Calculated properties

Calculations on a neutral Si atom on C's site in bare diamond(001)-2×1 (surface cell area 1.01 nm²) with r2SCAN+rVV10 (remark: a structure isn't fully relaxed; its electronic state is in doubt) yield a Bader charge of the Si atom (in the fourth atomic layer (under a dimer row)) of 3.08 e.